Computed values

formula & method & spacing [Å] \\
\hline
interface between Ru(0001) and YTaO$_{4}$(010) & r2SCAN+rVV10 & 2.09 \\
interface between Ni(001) and CaSnO$_{3}$(001) & r2SCAN+rVV10 & 1.11 \\
interface between Rh(111) and Hf-ended SrHfO$_{3}$(101) & r2SCAN+rVV10 & 2.15 \\
Rh(111) on YF3(001) (β-YF3 structure) & r2SCAN+rVV10 & 2.23 \\